Calculated properties

r²SCAN+rVV10 predicts that the TmNiSb(100)/AgLaOS(001) interface has a separation work of 1.78 J/m^2, a shortest interatomic distance across the interface of 2.22 angstrom and an interfacial dipole of -0.09 eV. r²SCAN+rVV10 predicts that the indium phosphide (110)/InGaAs2(100) [zincblende (110)] interface has a separation work of 1.63 J/m^2, a shortest interatomic distance across the interface of 2.37 angstrom and an interfacial dipole of -0.09 eV. r²SCAN+rVV10 predicts that the silver(111)/magnesium orthosilicate (100) interface (remark: this method failed a lab check: a work of adhesion's change between two substrates) has an ideal work of separation (W_sep) of 0.74 J/m^2, a W_adh (upper limit 2 × metal surface energy) of 0.74 J/m^2 and a wetting angle of 114 deg. r²SCAN+rVV10 gives Pnma Sb2Se3(100) on F-43m CdTe(110) a separation work of 0.19 J/m^2, a shortest interatomic distance across the interface of 2.88 angstrom and an interfacial dipole of -0.18 eV. r²SCAN+rVV10 gives P-3m1 PdTe2(0001) on R-3m RbErS2(0001) (remark: this method failed a lab check: work of separation) a separation work of 0.38 J/m^2. r²SCAN+rVV10 predicts that the tricalcium tungstate (10-1)/indium antimonide (110) interface has a separation work of 0.68 J/m^2, a shortest interatomic distance across the interface of 2.03 angstrom and an interfacial dipole of -0.73 eV. r²SCAN+rVV10 gives the ditantalum nitride (11-2-1)/tin selenide (111) [Cmcm] interface (remark: this method failed a lab check: work of separation) a separation work of 2.01 J/m^2. r²SCAN+rVV10 predicts that the TiRe(100)/SrMg(100) interface has a separation work of 3.19 J/m^2, a shortest interatomic distance across the interface of 2.65 angstrom and a work function of the film minus that of the substrate of 1.38 eV. r²SCAN+rVV10 gives Pnma NiSi(111) on Pmmn CuTe(001) a separation work of 1.20 J/m^2, a shortest interatomic distance across the interface of 2.46 angstrom and a work function of the film minus that of the substrate of -0.18 eV. r²SCAN+rVV10 predicts that the zirconium disilicide (010)/FeNi3(100) interface has a separation work of 5.87 J/m^2, a shortest interatomic distance across the interface of 2.26 angstrom and a work function of the film minus that of the substrate of -0.33 eV. r²SCAN+rVV10 gives the MnPd(110)/molybdenum trioxide (100) interface (remark: this method failed a lab check: work of separation) a separation work of 1.57 J/m^2. r²SCAN+rVV10 gives the indium arsenide (110)/CdZnTe2(100) [zincblende (110)] interface, fit 2 a separation work of 1.04 J/m^2, a shortest interatomic distance across the interface of 2.44 angstrom and an interfacial dipole of -0.11 eV. r²SCAN+rVV10 predicts that the zirconium monogermanide (010)/cubic germanium telluride (110) interface (remark: this method failed a lab check: work of separation) has a separation work of 1.57 J/m^2. r²SCAN+rVV10 gives the LiPd(10-11)/calcium carbonate (10-14) interface (remark: this method failed a lab check: work of separation) a separation work of 0.78 J/m^2. r²SCAN+rVV10 predicts that the indium oxide (100)/disilicon dinitride oxide (110) interface has a separation work of 1.70 J/m^2, a shortest interatomic distance across the interface of 1.59 angstrom and an interfacial dipole of -0.90 eV. r²SCAN+rVV10 gives the α-W(100)/platinum diselenide (0001) interface a separation work of 2.69 J/m^2, a shortest interatomic distance across the interface of 2.55 angstrom and a work function of the film minus that of the substrate of -0.53 eV.